Computed values

SiH3(NMe2) adsorbed on bare tetragonal SrTiO3(001), SrO-ended, molecular adsorption, coverage 0.83 nm⁻²
functional: r²SCAN+rVV10
remark: the real surface's reconstruction is left out
shortest bond from adsorbate N to surface Sr: 2.84 Å
shortest bond from adsorbate H to surface Sr: 2.44 Å
shortest bond from adsorbate Si to surface O: 1.66 Å
largest change in Si-H bond length on adsorption: 0.103 Å
largest change in Si-N bond length on adsorption: 0.087 Å